Calculated properties

formula & space group & system & method & share of the lattice thermal conductivity that is tunnelling between modes at 300 K by the Boltzmann equation in a learned potential, with one element's mass changed [%] & share of the heat-carrying phonons' scattering that is by four-phonon collisions at 300 K by the Boltzmann equation in a learned potential, with one element's mass changed [%] & free path beyond which half of the heat is carried at 300 K by the Boltzmann equation in a learned potential, with one element's mass changed [nm] & lattice thermal conductivity along a at 300 K by the Boltzmann equation in a learned potential, with one element's mass changed [W/(m K)] & lattice thermal conductivity along b at 300 K by the Boltzmann equation in a learned potential, with one element's mass changed [W/(m K)] & lattice thermal conductivity along c at 300 K by the Boltzmann equation in a learned potential, with one element's mass changed [W/(m K)] \\
\hline
HfMo3O8 & P3m1 & temperature: 300, mass of: Hf, mass: 47.9 & Boltzmann equation in PET-MAD, on a structure that the potential relaxed and DFT didn't, with Hf's mass set to 47.9 & 1.93 & 2.5 & 65.5 & 16.05 & 16.05 & 10.72 \\